DFT results

AgO4F (space group C2/m) / r2SCAN+rVV10 shifted to the HSE06 gap / theoretical onset above band gap 0.00 eV / onset of direct absorption at 10 per μm 2.64 eV / direct absorption at 589 nm 0.00 per μm / efficiency of an ideal solar cell 0.5 μm thick by direct absorption 12.8 %
BiTb3Li4Se8 (space group R-3m) / r2SCAN shifted to the HSE06 gap (remark: 4f levels left out) / theoretical onset above band gap 0.35 eV / onset of direct absorption at 10 per μm 3.44 eV / direct absorption at 589 nm 0.00 per μm / efficiency of an ideal solar cell 0.5 μm thick by direct absorption 5.0 %